Calculated properties

With r²SCAN+rVV10, we obtain for HBr/m-HfO2(-111) at a coverage of 0.8 HBr per nm², starting from the clean surface (1.31 nm^2 surface supercell) (remark: from a provisional projection) an arithmetic mean of the H-O ICOHP over added H atoms bonded to 1 O of -9.16 eV and an average H–O ICOBI of added H atoms coordinated to 1 O of 0.77.